Q: What does DFT (PBEsol) give for Lu substituting for Mo in β-MoGe2 (space group I4/mmm) (1 in 9)?
A: The energy of substitution is 0.2 eV.

Q: What does DFT (PBEsol) give for a Co(Ni) center in NbNiB (space group P-62m, No. 189) (1/9 substitution)?
A: The energy of substitution is 0.0 eV.

Q: What does DFT (r2SCAN) give for B substituting for Si in Ca2GeSiN4 (space group I-4) (1 in 4)?
A: The energy of substitution is 3.8 eV.

Q: What does DFT (PBEsol) give for Pt substituting for Ir in IrAl6Si2 (space group P31m) (1 in 6)?
A: The energy of substitution is -0.1 eV.

Task: estimate the OFR2 result for Cd substituting for Nb in A15 Nb3Al (space group Pm-3n) (1 in 24) (remark: doubtful: it includes the strain energy of another functional's geometry).
Answer: energy of substitution 0.4 eV

Q: What does BLYP give for a Pt(Ni) center in ScNi2B (space group P3_212, No. 153) (1/18 substitution) (remark: doubtful: it includes the strain energy of another functional's geometry)?
A: The energy of substitution is -0.7 eV.

Task: estimate the DFT (PBEsol) result for Zn substituting for Ag in LaPt4Ag (space group F-43m) (1 in 8).
Answer: energy of substitution -0.4 eV

Q: What does PET-OMat-S (machine-learned potential) give for a Cu(Mn) center in MnAu4Al2 (space group I4/mmm, No. 139) (1/4 substitution)?
A: The energy of substitution is -0.1 eV.

Q: What does DFT (PBEsol) give for a Ni(Fe) center in cubic perovskite BaFeO3 (1/7 substitution)?
A: The energy of substitution is 2.0 eV.

Task: estimate the MS-B86bl result for a Ge(As) center (site 2 of 3) in In6PAs5 (space group R3, No. 146) (1/20 substitution) (remark: doubtful: it includes the strain energy of another functional's geometry).
Answer: energy of substitution 1.3 eV

Q: What does PET-OMat-S (machine-learned potential) give for a Na(Ag) center in chalcopyrite AgAlS2 (1/10 substitution)?
A: The energy of substitution is -1.7 eV.

Task: estimate the DFT (LDA) result for Hf substituting for Ti in TiMoSi (space group P31m) (1 in 9) (remark: doubtful: it includes the strain energy of another functional's geometry).
Answer: energy of substitution -0.1 eV

Q: What does hybrid DFT (HSE06) give for Zn substituting for Au (site 2 of 2) in SrAuAs (space group P-6m2) (1 in 12)?
A: The energy of substitution is 0.8 eV.

Q: What does PET-OMAD-S (machine-learned potential) give for an In(Si) center (site 4 of 5) in SnSi9 (space group Cm, No. 8) (1/45 substitution)?
A: The energy of substitution is 0.8 eV.

Task: estimate the DFT (r2SCAN) result for Hg substituting for Al in NbPd2Al (space group P4/mmm) (1 in 8).
Answer: energy of substitution 2.2 eV

Task: estimate the DFT (PBEsol) result for a Cu(Co) center in Co2NiGa3 (space group P4/mmm, No. 123) (1/8 substitution).
Answer: energy of substitution 0.7 eV